Calculated properties

hydrogen interstitial near the heterointerface of an amorphous Y2O3 film on amorphous SiO2, z = 2.0 Å into a-SiO2 (z = 0 at interface 1), nearest bonded atoms 1 O at q = +1 and 1 Si at q = -1 by DFT (r2SCAN) (remark: one site in one model; includes a wider rearrangement of the stack; the H stays a proton, with its electrons on the stack's own atoms; not converged with the cell's size; the same calculation in HSE06 missed its lab check) → Hubbard U of the defect level, U_eff, with q = 0 as the middle charge state -3.48 eV
cubic SrTiO3 (Pm-3m) with H at 4.17% of the O positions and a dopant density of 2.1 × 10²¹ /cm³, regularly spaced neutral dopants, constrained to the pristine r2SCAN cell, no SO coupling by TASK on r2SCAN geometries (remark: not checked against measurements) → impurity potential seen by electrons 0.09 eV from EC at a crystal momentum transfer of 0.80 Å⁻¹ (rms matrix element × V_cell) 6 eV Å³
aqueous In(OH)2(H2O)-PH2 + OH⁻ reaction (In–P cleavage, InP cluster model), hydrolysis reaction, 2 additional explicit waters, etchant concentration 1 mol/L by PBE0-D3(BJ)/SMD//B3LYP-D4 (remark: this method missed its lab check; includes the metal's uptake of water; the metal may hold too few waters) → Gibbs free energy of the reactant complex relative to the separated reactants at 25 °C -46.9 kJ/mol, Gibbs energy of TS-1 relative to the free reactants, In-P breaks, at 25 °C 66.5 kJ/mol, Gibbs energy of the intermediate relative to the separated reactants, with the bond broken and no new group other than water on the metal, 25 °C 53.9 kJ/mol, G(TS2) − G(separated reactants) for H transfer at 25 °C 57.7 kJ/mol, product-complex free energy at 25 °C, referenced to the free reactants -0.7 kJ/mol
AlN(10-10) surface with every topmost Al capped by one NH2 and every topmost N by one H, adsorbed product of the step N-H* + SiH(NMe2)3 → N-SiH(NMe2)2* + HNMe2, adsorbed at a surface density of 1.08 × 10¹⁴ per cm² by r2SCAN on r2SCAN+rVV10 geometries (remark: the product may have lower forms) → vacuum-level shift upon adsorption (vs. the adsorbate-free surface) 0.06 eV